formula, symmetry, case, theory, remark, work function Φ [eV], experimental value
C40 niobium disilicide(0001) surface, -, 17.5 Å film, revPBE, -, 3.9, NbSi2 (P6222): work function = 4.19 eV (298 K)
NdCo2Ge2(101) surface, "I4/mmm, no. 139", 7.3 Å film, GGA-PBEsol, not the ground state, 4.5, -
CaF2-type nickel disilicide(110) surface, -, 5.8 Å film, DFT-LDA, -, 5.1, NiSi2 (Fm-3m): work function = 5.03 eV
tantalum carbide, -, "(001) slab, about 9 Å thick, with Nb for the outermost Ta", GGA-PBEsol, -, 3.6, -
TiMo2(010) surface, "Fmmm, no. 69", 11.4 Å film, GGA-PBE, -, 4.5, -
β-FeP4, C2/c, "(001) surface, 13.7 Å film", GGA-PBEsol, doubtful, 5.2, -
tantalum phosphide(11-20) surface, "P-6m2, no. 187", 6.6 Å film, GGA-PBE, -, 4.2, -
PdZn, -, "(101) slab, about 9 Å thick, with Hg for the outermost Zn", GGA-PBE, -, 4.6, -
TiNiSi2, -, "(100) slab, about 8 Å thick (on the ordered crystal's own axes)", DFT-LDA, -, 4.4, -
TiMoN(100) surface, "I-4m2, no. 119", 4.2 Å film, GGA-PBE, -, 3.7, -
CuZnAl4(100) surface, "I422, no. 97", 9.1 Å film, GGA-PBEsol, -, 4.3, -
MoCo2B4(100) surface, "Immm, no. 71", 7.6 Å film, r2SCAN meta-GGA, -, 5.2, -
indium antimonide, -, "(100) slab, about 12 Å thick, with P for the outermost Sb", rVV10, -, 4.9, -
TaCu(11-20) surface, "R-3m, no. 166", 5.6 Å film, WC, -, 3.4, -
ScTaC2(11-20) surface, "R-3m, no. 166", 7.9 Å film, GGA-PBE, -, 3.9, -
PtPdSi2(010) surface, "P2_1/m, no. 11", 7.1 Å film, GGA-PBE, -, 4.8, -